Simulation summary

[a learned potential, on slabs that it relaxed and DFT didn't] O15Ti13 [No. 223]: weighted surface energy ⟨γ⟩ from the Wulff construction (slabs optimised with an ML potential, not with DFT) = 1.38 J/m2, Wulff area fraction of the main facet family from slabs relaxed with a machine-learning potential but not with DFT = 100 %, equilibrium morphology flatness from MLFF-optimised slabs without DFT re-optimisation = 1, Wulff shape elongation (MLIP-relaxed slabs, no DFT relaxation) = 1, sphericity Ψ of the Wulff construction from slabs optimized with a machine-learned interatomic potential and not with DFT = 0.81
[a learned potential, on slabs that it relaxed and DFT didn't] Ti13C12Bi [P3m1]: weighted surface energy ⟨γ⟩ from the Wulff construction (slabs optimised with an ML potential, not with DFT) = 0.77 J/m2, Wulff area fraction of the main facet family from slabs relaxed with a machine-learning potential but not with DFT = 72 %, equilibrium morphology flatness from MLFF-optimised slabs without DFT re-optimisation = 5.91, Wulff shape elongation (MLIP-relaxed slabs, no DFT relaxation) = 1, sphericity Ψ of the Wulff construction from slabs optimized with a machine-learned interatomic potential and not with DFT = 0.54
[a learned potential, on slabs that it relaxed and DFT didn't] La5RhTe4 [No. 12]: weighted surface energy ⟨γ⟩ from the Wulff construction (slabs optimised with an ML potential, not with DFT) = 0.59 J/m2, Wulff area fraction of the main facet family from slabs relaxed with a machine-learning potential but not with DFT = 59 %, equilibrium morphology flatness from MLFF-optimised slabs without DFT re-optimisation = 1.25, Wulff shape elongation (MLIP-relaxed slabs, no DFT relaxation) = 1.04, sphericity Ψ of the Wulff construction from slabs optimized with a machine-learned interatomic potential and not with DFT = 0.81
[a learned potential, on slabs that it relaxed and DFT didn't] Ta10Te5Se13 [Cm]: weighted surface energy ⟨γ⟩ from the Wulff construction (slabs optimised with an ML potential, not with DFT) = 0.70 J/m2, Wulff area fraction of the main facet family from slabs relaxed with a machine-learning potential but not with DFT = 41 %, equilibrium morphology flatness from MLFF-optimised slabs without DFT re-optimisation = 2.17, Wulff shape elongation (MLIP-relaxed slabs, no DFT relaxation) = 1.02, sphericity Ψ of the Wulff construction from slabs optimized with a machine-learned interatomic potential and not with DFT = 0.84
[a learned potential, on slabs that it relaxed and DFT didn't] AuKSrTe [No. 123], face: (0 0 1): weighted surface energy ⟨γ⟩ from the Wulff construction (slabs optimised with an ML potential, not with DFT) = 0.30 J/m2, Wulff area fraction of the main facet family from slabs relaxed with a machine-learning potential but not with DFT = 61 %, equilibrium morphology flatness from MLFF-optimised slabs without DFT re-optimisation = 1.25, Wulff shape elongation (MLIP-relaxed slabs, no DFT relaxation) = 1, sphericity Ψ of the Wulff construction from slabs optimized with a machine-learned interatomic potential and not with DFT = 0.80, {001} contribution to the surface area of the equilibrium crystal shape (ECS), from slabs optimized with an ML potential rather than DFT = 39 %
[a learned potential, on slabs that it relaxed and DFT didn't] NdTaO4 [P2]: weighted surface energy ⟨γ⟩ from the Wulff construction (slabs optimised with an ML potential, not with DFT) = 1.01 J/m2, Wulff area fraction of the main facet family from slabs relaxed with a machine-learning potential but not with DFT = 40 %, equilibrium morphology flatness from MLFF-optimised slabs without DFT re-optimisation = 1.1, Wulff shape elongation (MLIP-relaxed slabs, no DFT relaxation) = 1.14, sphericity Ψ of the Wulff construction from slabs optimized with a machine-learned interatomic potential and not with DFT = 0.88
[a learned potential, on slabs that it relaxed and DFT didn't] Fe2InNiTe3 [No. 12]: weighted surface energy ⟨γ⟩ from the Wulff construction (slabs optimised with an ML potential, not with DFT) = 0.41 J/m2, Wulff area fraction of the main facet family from slabs relaxed with a machine-learning potential but not with DFT = 48 %, equilibrium morphology flatness from MLFF-optimised slabs without DFT re-optimisation = 1.01, Wulff shape elongation (MLIP-relaxed slabs, no DFT relaxation) = 2.03, sphericity Ψ of the Wulff construction from slabs optimized with a machine-learned interatomic potential and not with DFT = 0.86
[a learned potential, on slabs that it relaxed and DFT didn't] C11Na2V6 [No. 69]: weighted surface energy ⟨γ⟩ from the Wulff construction (slabs optimised with an ML potential, not with DFT) = 0.46 J/m2, Wulff area fraction of the main facet family from slabs relaxed with a machine-learning potential but not with DFT = 84 %, equilibrium morphology flatness from MLFF-optimised slabs without DFT re-optimisation = 10.57, Wulff shape elongation (MLIP-relaxed slabs, no DFT relaxation) = 1.01, sphericity Ψ of the Wulff construction from slabs optimized with a machine-learned interatomic potential and not with DFT = 0.43
[a learned potential, on slabs that it relaxed and DFT didn't] Ag2Ba2Nd [No. 127], face: (0 0 1): weighted surface energy ⟨γ⟩ from the Wulff construction (slabs optimised with an ML potential, not with DFT) = 0.65 J/m2, Wulff area fraction of the main facet family from slabs relaxed with a machine-learning potential but not with DFT = 27 %, equilibrium morphology flatness from MLFF-optimised slabs without DFT re-optimisation = 1, Wulff shape elongation (MLIP-relaxed slabs, no DFT relaxation) = 1.09, sphericity Ψ of the Wulff construction from slabs optimized with a machine-learned interatomic potential and not with DFT = 0.97, {001} contribution to the surface area of the equilibrium crystal shape (ECS), from slabs optimized with an ML potential rather than DFT = 3 %
[a learned potential, on slabs that it relaxed and DFT didn't] CoLiP [No. 189], face: (0 0 1): weighted surface energy ⟨γ⟩ from the Wulff construction (slabs optimised with an ML potential, not with DFT) = 1.50 J/m2, Wulff area fraction of the main facet family from slabs relaxed with a machine-learning potential but not with DFT = 48 %, equilibrium morphology flatness from MLFF-optimised slabs without DFT re-optimisation = 1.25, Wulff shape elongation (MLIP-relaxed slabs, no DFT relaxation) = 1, sphericity Ψ of the Wulff construction from slabs optimized with a machine-learned interatomic potential and not with DFT = 0.96, {001} contribution to the surface area of the equilibrium crystal shape (ECS), from slabs optimized with an ML potential rather than DFT = 1 %